reaction Al(C2H5)3(g) + 1/3 [CuCl]3(g) → Cu(s) + Al(C2H5)2Cl(g) + 1/2 C2H4(g) + 1/2 C2H6(g) | RPBE//rev-vdW-DF2 (remark: this method missed its lab check, putting depositions too far uphill) | electronic energy change of the reaction, ΔE -1.20 eV | free energy change of the reaction at 200 °C, 1 bar of each gas -1.57 eV | free energy change of the reaction at 300 °C, 1 bar of each gas -1.64 eV | free energy change of the reaction at 400 °C, 1 bar of each gas -1.71 eV
reaction TiI4(g) + 1/2 H2(g) + NH3(g) → TiN(s) + 4 HI(g) | r2SCAN+rVV10//rev-vdW-DF2 (remark: this method missed its lab check, putting depositions too far uphill) | electronic energy change of the reaction, ΔE 1.69 eV | free energy change of the reaction at 200 °C, 1 bar of each gas 0.46 eV | free energy change of the reaction at 300 °C, 1 bar of each gas 0.29 eV | free energy change of the reaction at 400 °C, 1 bar of each gas 0.12 eV
the reaction 3 Al(CH3CH(CH2)CH3)3(g) + 2 NiCp(NO)(g) → Ni2Al3(s) + 2 CpH(g) + 9 CH3C(CH2)CH3(g) + 7/2 H2(g) + 2 NO(g) | rev-vdW-DF2 (remark: this method missed its lab check, putting depositions too far uphill) | electronic energy change of the reaction, ΔE 5.15 eV | free energy change of the reaction at 200 °C, 1 bar of each gas -4.29 eV | free energy change of the reaction at 300 °C, 1 bar of each gas -5.99 eV | free energy change of the reaction at 400 °C, 1 bar of each gas -7.70 eV
reaction MoF5(g) + 13 SiHCl3(g) → MoSi2(s) + 27/4 SiCl4(g) + 4 SiCl3F(g) + 1/4 SiF4(g) + 13/2 H2(g) | r2SCAN+rVV10//rev-vdW-DF2 (remark: this method missed its lab check, putting depositions too far uphill) | electronic energy change of the reaction, ΔE -7.29 eV | free energy change of the reaction at 200 °C, 1 bar of each gas -8.27 eV | free energy change of the reaction at 300 °C, 1 bar of each gas -8.43 eV | free energy change of the reaction at 400 °C, 1 bar of each gas -8.59 eV
reaction 21/5 Ti5Si3(s) + SiH3CH3(g) → 17/5 Ti5Si4(s) + 3 TiH2(s) + TiC(s) | optB88-vdW//rev-vdW-DF2 (remark: not checked against measurements) | electronic energy change of the reaction, ΔE -4.53 eV | free energy change of the reaction at 200 °C, 1 bar of each gas -3.40 eV | free energy change of the reaction at 300 °C, 1 bar of each gas -3.14 eV | free energy change of the reaction at 400 °C, 1 bar of each gas -2.87 eV
reaction 5/2 Zr(N(CH3)2)4(g) + 2 AlCl3(g) → ZrAl2(s) + 3/2 ZrCl4(g) + 10 CH3NCH2(g) + 5 H2(g) | r2SCAN+rVV10//rev-vdW-DF2 (remark: this method missed its lab check, putting depositions too far uphill) | electronic energy change of the reaction, ΔE 13.66 eV | free energy change of the reaction at 200 °C, 1 bar of each gas 4.11 eV | free energy change of the reaction at 300 °C, 1 bar of each gas 2.46 eV | free energy change of the reaction at 400 °C, 1 bar of each gas 0.80 eV
reaction Sc(N(CH3)2)3(g) + SiH3Cl(g) → ScSi(s) + 3 CH3NCH2(g) + 5/2 H2(g) + HCl(g) | optB88-vdW//rev-vdW-DF2 (remark: this method missed its lab check, putting depositions too far uphill) | electronic energy change of the reaction, ΔE 3.57 eV | free energy change of the reaction at 200 °C, 1 bar of each gas 0.25 eV | free energy change of the reaction at 300 °C, 1 bar of each gas -0.33 eV | free energy change of the reaction at 400 °C, 1 bar of each gas -0.92 eV
reaction Ni(acac)2(g) + SiH3CH3(g) → NiSi(s) + 2 Hacac(g) + 1/5 CH2CCHCCH(g) + 8/5 H2(g), Hacac: acetylacetone (enol), acac: acetylacetonate | optB88-vdW//rev-vdW-DF2 (remark: this method missed its lab check, putting depositions too far uphill) | electronic energy change of the reaction, ΔE 0.24 eV | free energy change of the reaction at 200 °C, 1 bar of each gas -1.10 eV | free energy change of the reaction at 300 °C, 1 bar of each gas -1.35 eV | free energy change of the reaction at 400 °C, 1 bar of each gas -1.59 eV
reaction ZrBr4(g) + 13/6 [AlCl3]2(g) + 13/2 H2(g) → ZrAl3(s) + 4/3 AlBr3(g) + 13 HCl(g) | RPBE//rev-vdW-DF2 (remark: this method missed its lab check, putting depositions too far uphill) | electronic energy change of the reaction, ΔE 14.24 eV | free energy change of the reaction at 200 °C, 1 bar of each gas 10.89 eV | free energy change of the reaction at 300 °C, 1 bar of each gas 10.20 eV | free energy change of the reaction at 400 °C, 1 bar of each gas 9.53 eV
reaction Ir(CH2CHCH2)(CO)3(g) + 1/4 N2H4(g) → Ir(s) + 3/2 C2H2(g) + 3 CO(g) + 3/2 H2(g) + 1/4 N2(g) | r2SCAN+rVV10//rev-vdW-DF2 (remark: this method missed its lab check, putting depositions too far uphill) | electronic energy change of the reaction, ΔE 5.67 eV | free energy change of the reaction at 200 °C, 1 bar of each gas 1.76 eV | free energy change of the reaction at 300 °C, 1 bar of each gas 1.07 eV | free energy change of the reaction at 400 °C, 1 bar of each gas 0.38 eV
growth of solid Mo5Si3 from vapor-phase reactants (5 Mo(CO)6 + 6 SiH2I2 → Mo5Si3 + 3 SiI4↑ + 30 CO↑ + 6 H2↑) | optB88-vdW//rev-vdW-DF2 (remark: this method missed its lab check, putting depositions too far uphill) | electronic energy change of the reaction, ΔE 22.30 eV | free energy change of the reaction at 200 °C, 1 bar of each gas 2.47 eV | free energy change of the reaction at 300 °C, 1 bar of each gas -1.29 eV | free energy change of the reaction at 400 °C, 1 bar of each gas -4.99 eV
reaction ZrCpCl3(g) + 3 SiH2I2(g) → ZrSi2(s) + CpH(g) + SiI4(g) + 3 HCl(g) + 2 HI(g) | r2SCAN+rVV10//rev-vdW-DF2 (remark: this method missed its lab check, putting depositions too far uphill) | electronic energy change of the reaction, ΔE 5.04 eV | free energy change of the reaction at 200 °C, 1 bar of each gas 3.39 eV | free energy change of the reaction at 300 °C, 1 bar of each gas 3.07 eV | free energy change of the reaction at 400 °C, 1 bar of each gas 2.75 eV
the reaction 1/2 [Al(N(CH3)2)3]2(g) + NiCp(NO)(g) → NiAl(s) + CpH(g) + 3 CH3NCH2(g) + 1/2 N2(g) + H2O(g) | r2SCAN+rVV10//rev-vdW-DF2 (remark: this method missed its lab check, putting depositions too far uphill) | electronic energy change of the reaction, ΔE 1.83 eV | free energy change of the reaction at 200 °C, 1 bar of each gas -1.69 eV | free energy change of the reaction at 300 °C, 1 bar of each gas -2.35 eV | free energy change of the reaction at 400 °C, 1 bar of each gas -3.01 eV
reaction Zn(C2H5)2(g) + 1/2 [CoCl2]2(g) → Co(s) + ZnCl2(g) + C2H4(g) + C2H6(g) | r2SCAN+rVV10//rev-vdW-DF2 (remark: this method missed its lab check, putting depositions too far uphill) | electronic energy change of the reaction, ΔE -1.73 eV | free energy change of the reaction at 200 °C, 1 bar of each gas -2.50 eV | free energy change of the reaction at 300 °C, 1 bar of each gas -2.65 eV | free energy change of the reaction at 400 °C, 1 bar of each gas -2.80 eV
the reaction 3 HfI4(g) + 9/2 N2H4(g) → Hf3N4(s) + 3/2 N2(g) + 2 NH3(g) + 12 HI(g) | r2SCAN+rVV10//rev-vdW-DF2 (remark: this method missed its lab check, putting depositions too far uphill) | electronic energy change of the reaction, ΔE 0.50 eV | free energy change of the reaction at 200 °C, 1 bar of each gas -5.96 eV | free energy change of the reaction at 300 °C, 1 bar of each gas -6.92 eV | free energy change of the reaction at 400 °C, 1 bar of each gas -7.89 eV
reaction Hf(CH3O)(MeCp)2(CH3)(g) + 2 SiH2I2(g) → HfSi(s) + 2 cyclo[C(CH2)CHCHCHCH](g) + SiI4(g) + HCHO(g) + 3 H2(g) + CH4(g) | r2SCAN+rVV10//rev-vdW-DF2 (remark: this method missed its lab check, putting depositions too far uphill) | electronic energy change of the reaction, ΔE 5.60 eV | free energy change of the reaction at 200 °C, 1 bar of each gas 2.07 eV | free energy change of the reaction at 300 °C, 1 bar of each gas 1.44 eV | free energy change of the reaction at 400 °C, 1 bar of each gas 0.82 eV
conversion of one PtF$_6$(g) with 3 SiH$_4$(g) to Pt(s), releasing 3 SiF$_2$(g) and 6 H$_2$(g) | optB88-vdW//rev-vdW-DF2 (remark: this method missed its lab check, putting depositions too far uphill) | electronic energy change of the reaction, ΔE -11.84 eV | free energy change of the reaction at 200 °C, 1 bar of each gas -15.31 eV | free energy change of the reaction at 300 °C, 1 bar of each gas -15.97 eV | free energy change of the reaction at 400 °C, 1 bar of each gas -16.63 eV
reaction Ni(iPr-dad)2(g) + 12 NH3(g) → Ni(s) + 16 HCN(g) + 26 H2(g), iPr-dad: 1,4-diisopropyl-1,4-diazabutadiene | r2SCAN+rVV10//rev-vdW-DF2 (remark: this method missed its lab check, putting depositions too far uphill) | electronic energy change of the reaction, ΔE 39.49 eV | free energy change of the reaction at 200 °C, 1 bar of each gas 14.15 eV | free energy change of the reaction at 300 °C, 1 bar of each gas 10.17 eV | free energy change of the reaction at 400 °C, 1 bar of each gas 6.14 eV
the reaction MoO2Br2(g) + 2 (CH3)2NNH2(g) → MoN(s) + Br2(g) + 2 HCN(g) + 2 CO(g) + 7 H2(g) + 1/2 N2(g) | RPBE//rev-vdW-DF2 (remark: this method missed its lab check, putting depositions too far uphill) | electronic energy change of the reaction, ΔE 7.01 eV | free energy change of the reaction at 200 °C, 1 bar of each gas -0.69 eV | free energy change of the reaction at 300 °C, 1 bar of each gas -1.94 eV | free energy change of the reaction at 400 °C, 1 bar of each gas -3.20 eV
reaction Co(EtCp)2(g) + H2(g) + 2 SiH4(g) → CoSi2(s) + 7 C2H4(g) | rev-vdW-DF2 (remark: this method missed its lab check, putting depositions too far uphill) | electronic energy change of the reaction, ΔE 0.15 eV | free energy change of the reaction at 200 °C, 1 bar of each gas -2.01 eV | free energy change of the reaction at 300 °C, 1 bar of each gas -2.54 eV | free energy change of the reaction at 400 °C, 1 bar of each gas -3.06 eV
reaction TaH3Cp2(g) + 2 SiH3CH3(g) → TaSi2(s) + 2 CpH(g) + 2/3 CH3CCH(g) + 31/6 H2(g) | rev-vdW-DF2 (remark: this method missed its lab check, putting depositions too far uphill) | electronic energy change of the reaction, ΔE 2.06 eV | free energy change of the reaction at 200 °C, 1 bar of each gas -1.15 eV | free energy change of the reaction at 300 °C, 1 bar of each gas -1.74 eV | free energy change of the reaction at 400 °C, 1 bar of each gas -2.33 eV
reaction Ni(dmap)2(g) + 4 SiH3Cl(g) → NiSi2(s) + Hdmap(g) + CH3N(CH3)CH2C(CH3)O(g) + 2 SiH2Cl2(g) + 4 H2(g), Hdmap: 1-dimethylamino-2-propanol, dmap: 1-dimethylamino-2-propoxide | optB88-vdW//rev-vdW-DF2 (remark: this method missed its lab check, putting depositions too far uphill) | electronic energy change of the reaction, ΔE -0.99 eV | free energy change of the reaction at 200 °C, 1 bar of each gas -3.21 eV | free energy change of the reaction at 300 °C, 1 bar of each gas -3.63 eV | free energy change of the reaction at 400 °C, 1 bar of each gas -4.06 eV
the reaction 1/11 Mo5Si3(s) + MoI4(g) → 16/11 MoI2(s) + 3/11 SiI4(g) | rev-vdW-DF2 (remark: this method missed its lab check, putting depositions too far uphill) | electronic energy change of the reaction, ΔE -2.13 eV | free energy change of the reaction at 200 °C, 1 bar of each gas -1.23 eV | free energy change of the reaction at 300 °C, 1 bar of each gas -1.05 eV | free energy change of the reaction at 400 °C, 1 bar of each gas -0.87 eV
the reaction 1.723 W(s) + HCOOH(g) → 0.04255 W17O47(s) + WC(s) + H2(g) | r2SCAN+rVV10//rev-vdW-DF2 (remark: not checked against measurements) | electronic energy change of the reaction, ΔE -2.85 eV | free energy change of the reaction at 200 °C, 1 bar of each gas -2.70 eV | free energy change of the reaction at 300 °C, 1 bar of each gas -2.62 eV | free energy change of the reaction at 400 °C, 1 bar of each gas -2.55 eV